First-principles data

| Crystal | Symmetry | System | Theory | Remark | Result |
|---|---|---|---|---|---|
| cubic Cu | Fm-3m | substitutional-interstitial Ti-O pair (Ti on the Cu site), 108-site supercell | DFT (r2SCAN) | not checked against measurements | binding energy E$_{b}$ in the most energetically favorable arrangement identified (positive values indicate attraction) 1.327 eV |
| single Cr atom on free-standing graphene with a six-atom vacancy (one ring removed) whose 6 edge atoms are substituted by O | - | - | HSE06+rVV10 on r2SCAN+rVV10 geometries | the same calculation in r2SCAN+rVV10 missed its lab check | maximum binding energy over all sites, relative to the free atom (positive = bound) 1.22 eV; most favourable site energy, adatom on the perfect sheet taken as zero -0.96 eV |
| one Hf atom on free-standing pristine monolayer h-BN | - | - | rev-vdW-DF2 on r2SCAN+rVV10 geometries | the same calculation in r2SCAN+rVV10 missed its lab check | maximum binding energy over all sites, relative to the free atom (positive = bound) 0.77 eV; saddle-point energy for permeation relative to the free atom 2.82 eV |
| one Li atom on a substrate-free 1T-ZrS$_{2}$ single layer with an isolated S vacancy in the upper atomic plane of S | - | - | rev-vdW-DF2 on r2SCAN+rVV10 geometries | the same calculation in r2SCAN+rVV10 missed its lab check | maximum binding energy over all sites, relative to the free atom (positive = bound) 2.95 eV; saddle-point energy for permeation relative to the free atom -0.93 eV; most favourable site energy, adatom on the perfect sheet taken as zero 0.08 eV; energy of the penetration transition state referenced to the adatom on the pristine sheet 2.10 eV |
| Ti adatom (single atom) on defect-free freestanding graphene | - | - | r2SCAN+rVV10 | this method missed its lab check | maximum binding energy over all sites, relative to the free atom (positive = bound) 1.50 eV; saddle-point energy for permeation relative to the free atom 5.22 eV; energy at the most stable site relative to bulk Ti 3.37 eV; energy relative to bulk Ti at the transition state for passing through 10.09 eV |
| one Ni adatom on free-standing monolayer 1H-MoS$_{2}$ with two S vacancies, one per face at the closest possible separation, under 4% biaxial tensile strain | - | - | RPBE on r2SCAN+rVV10 geometries | the same calculation in r2SCAN+rVV10 missed its lab check | maximum binding energy over all sites, relative to the free atom (positive = bound) 3.70 eV; saddle-point energy for permeation relative to the free atom -3.02 eV; most favourable site energy, adatom on the perfect sheet taken as zero -0.88 eV; energy of the penetration transition state referenced to the adatom on the pristine sheet -0.21 eV |
| isolated Ga atom on substrate-free single-layer h-BN with a 21.8° misorientation tilt boundary of pentagons and heptagons having homonuclear B-B bonds | - | - | RPBE on r2SCAN+rVV10 geometries | the same calculation in r2SCAN+rVV10 missed its lab check | maximum binding energy over all sites, relative to the free atom (positive = bound) 0.61 eV; saddle-point energy for permeation relative to the free atom 3.98 eV; most favourable site energy, adatom on the perfect sheet taken as zero -0.69 eV; energy of the penetration transition state referenced to the adatom on the pristine sheet 3.91 eV |
| single Mo atom on freestanding pristine monolayer WSe$_{2}$ in the 1H phase | - | - | RPBE on r2SCAN+rVV10 geometries | the same calculation in r2SCAN+rVV10 missed its lab check; a lower state that displaces an atom of the sheet isn't counted | maximum binding energy over all sites, relative to the free atom (positive = bound) 0.15 eV |
| one Pt atom on free-standing graphene with a divacancy | - | - | r2SCAN+rVV10 | this method missed its lab check | maximum binding energy over all sites, relative to the free atom (positive = bound) 7.72 eV; saddle-point energy for permeation relative to the free atom -7.58 eV; energy at the most stable site relative to bulk Pt -1.61 eV; energy relative to bulk Pt at the transition state for passing through -1.47 eV; most favourable site energy, adatom on the perfect sheet taken as zero -5.97 eV; energy of the penetration transition state referenced to the adatom on the pristine sheet -5.83 eV |
| single Si atom on freestanding graphene with a pore formed by removing one C₆ ring and replacing the 6 edge atoms with N | - | - | HSE06-D3(BJ) on r2SCAN+rVV10 geometries | barely checked against measurements | E$_{ads}$ at the preferred site (vs. isolated atom, > 0 if bound) 5.01 eV |
| cubic Al | Fm-3m | substitutional-interstitial Ru-H pair (Ru on the Al site), 108-site supercell, 1.72 Å apart, sharing no host neighbours, H beside 3 Al | PBEsol on rescaled r2SCAN geometries | not checked against measurements; takes r2SCAN's k-mesh correction, which is too large for this functional | binding energy (positive for attraction) -0.020 eV |
| lone Na atom on a substrate-free h-BN monolayer with a four-atom hole left by taking out one N and its three nearest neighbours | - | - | r2SCAN+rVV10 | this method missed its lab check | maximum binding energy over all sites, relative to the free atom (positive = bound) 4.61 eV; saddle-point energy for permeation relative to the free atom -4.44 eV; energy at the most stable site relative to bulk Na -3.48 eV; energy relative to bulk Na at the transition state for passing through -3.30 eV; most favourable site energy, adatom on the perfect sheet taken as zero -4.47 eV; energy of the penetration transition state referenced to the adatom on the pristine sheet -4.30 eV |